Simulation summary

Si0.5Ge0.5(100), with OH on each dimer's Si and H on its Ge, on alternate sides of the row, surface Ge atom (bonded to H and 3 Si; 1.6 Å below the surface's top heavy atom) by PBEsol ΔSCF on r2SCAN+rVV10 geometries (remark: one random arrangement of the alloy; a 3p hole stands in for the 3d one) → Ge 3d5/2 binding energy (referenced to the vacuum level, calibrated to one measured line) 33.55 eV, Ge 3d5/2 binding energy shift relative to the substrate peak 0.18 eV
bare Ge(111), with adatoms and rest atoms (2×2), surface Ge atom (bonded to 4 Ge; level with the surface's top heavy atom; one of 3 alike) by HSE06 ΔSCF on r2SCAN+rVV10 geometries (remark: the real surface's full reconstruction is left out; a 3p hole stands in for the 3d one) → Ge 3d5/2 binding energy (referenced to the vacuum level, calibrated to one measured line) 33.92 eV, Ge 3d5/2 binding energy shift relative to the substrate peak 0.09 eV